DFT results

TiRu2Ni in I-4m2 by GGA-PBEsol → minimum optical phonon frequency ω_min at the Γ point (imaginary modes negative) 161.1 cm⁻¹
Be6CdHgSe8 in F-43m by r²SCAN → strong-absorption onset (α = 10 μm⁻¹) 3.345 eV, power reflection coefficient at 589 nm 21.91 %, refractive index at 589 nm 2.760, extinction coefficient κ (λ = 589 nm) 0.008, refractive index at 193 nm 2.912, extinction coefficient κ (λ = 193 nm) 2.282
W2Co3PtNi2 in Pmm2, uniaxially strained by +0.75% along [001] by r²SCAN → unit-cell edge length a 3.489 Å, b-axis length 5.261 Å, c 5.291 Å, calculated density 14.65 g/cm3, mean nearest-neighbour (NN) spacing 2.502 Å, minimum distance from Co to its nearest neighbors 2.468 Å
Zr2MnIr2RhAl2 in P-4m2 by GGA-PBEsol → calculated density 10.76 g/cm3, mean nearest-neighbour (NN) spacing 2.679 Å, unit-cell edge length a 4.381 Å, c 6.259 Å, mean Rh-site bond distance (CN = 8) 2.718 Å
MgScPt2Ga2 in P-3m1 by PET-MAD-S 1.6 (machine-learned potential) → c44 35.12 GPa, Poisson's ratio νH in the Hill approximation 0.324, vL (polycrystal) 4.148 km/s, polycrystalline shear wave velocity 2.116 km/s, Debye temperature from elastic constants 276.9 K
InGeP in P63mc, -1.5% equibiaxial strain in (11-20) by GGA-PBEsol (remark: doubtful) → energy relative to the unstrained structure 1.399 meV/atom
VRhTe in F-43m by GGA-PBEsol → c12 122.6 GPa, c44 30.15 GPa, largest local magnetic moment (spin contribution) 1.913 μ_B, Poisson's ratio νH in the Hill approximation 0.412, vL (polycrystal) 4.494 km/s, polycrystalline shear wave velocity 1.736 km/s
WMo3P6Sb2 in Cm by r²SCAN → calculated bandgap 0.00 eV
Ta4TiPt3 in Cmmm by r²SCAN → volume 16.6 Å³ per atom
Nb3Co8Pt in P3m1, at a pressure of 9 GPa by GGA-PBEsol → volume 11.6 Å³ per atom
Te2O2SeS in Pm by rev-vdW-DF2 (remark: doubtful: it relaxed to a cell whose proportions differ from the given one's by over 8%) → hole eff. mass (directional harmonic avg.) 0.565 m_e, modulus of rigidity (Hill average) 19.88 GPa, Young's modulus E in the Hill approximation 49.47 GPa, median photon energy hν for optical transitions 3.249 eV, Poisson's ratio νH in the Hill approximation 0.244
Mg2SnZnO4 in P2/m by GGA-PBEsol → formation enthalpy -1.82 eV/atom